First-principles data

r2SCAN+rVV10 gives K2PbSnIBrCl4 in P-1 a shear modulus of 7 GPa and a Young's modulus of 18 GPa.
r2SCAN+rVV10 gives the (10-1) facet of Ca4PrTb3Al4Te16 in P-1 a surface energy of 0.50 J/m2.
r²SCAN predicts that Fe13Ir3 in P4/mmm has a net magnetic moment of 2.42 μB/atom.
r²SCAN gives Zr4Nb2C5As in P63/mmc a volume of 13.5 Å³/atom.